Calculated properties

With vdW-DF3-opt1, we obtain for P<sub>Si</sub> (site 6 of 14) in GeSi<sub>7</sub> (space group No. 1) (1/28 substitution) (remark: doubtful: it includes the strain energy of another functional's geometry) a substitution energy of 0.2 eV. With rMS-RPBEl, we obtain for I substituting for S (site 2 of 3) in As2S5 (space group C2/c) (1 in 20) (remark: doubtful: it includes the strain energy of another functional's geometry) a substitution energy of 0.0 eV. Calculations on P substituting for Si (site 4 of 7) in SnSi7 (space group Pmm2) (1 in 28) with mBEEF (remark: doubtful: it includes the strain energy of another functional's geometry) yield a substitution energy of 0.5 eV. With DFT-HSE06, we obtain for Mg<sub>Ge</sub> in eulytite-type bismuth orthogermanate (1/6 substitution) (remark: doubtful: it includes the strain energy of another functional's geometry) a substitution energy of 3.2 eV. With DFT-PBEsol, we obtain for Co<sub>Cu</sub> in copper monoxide (space group No. 131) (1/16 substitution) a substitution energy of -0.4 eV. With DFT-HSE06, we obtain for Pb<sub>Sc</sub> in AlScLu<sub>2</sub>O<sub>6</sub> (space group No. 146) (1/4 substitution) a substitution energy of 8.4 eV. With DFT-PBEsol, we obtain for Gd<sub>Y</sub> (site 2 of 3) in B-type yttrium(III) oxide (1/18 substitution) a substitution energy of 0.3 eV. With DFT-HSE06, we obtain for Ga<sub>Sn</sub> (site 3 of 3) in Sn<sub>5</sub>SrTe<sub>6</sub> (space group No. 12) (1/15 substitution) (remark: doubtful: it includes the strain energy of another functional's geometry) a substitution energy of 0.5 eV. With DFT-PBEsol, we obtain for Zr<sub>Hf</sub> in HfYGe (space group No. 129) (1/8 substitution) a substitution energy of -0.2 eV. Calculations on Au<sub>In</sub> (4-fold site) in In<sub>3</sub>S<sub>4</sub> (space group No. 141) (1/12 substitution) with DFT-PBEsol yield a substitution energy of -0.1 eV. Calculations on Sb substituting for Bi (3-fold site) in LuBiO3 (space group Cc) (1 in 8) with DFT-r2SCAN (remark: doubtful: it includes the strain energy of another functional's geometry) yield a substitution energy of -0.3 eV. With DFT-r2SCAN, we obtain for S substituting for N (next to 1 Hf, 1 Ti and 4 Zr) in Hf2ZrTiN4 (space group P4mm) (1 in 16) a substitution energy of 3.2 eV.